Computed values

- Cu2SiO3 [Imm2, #44], (100) face, outermost layer Cu2SiO3, subsurface Cu2SiO3, from the bulk band edges: r²SCAN electron affinity 4.92 eV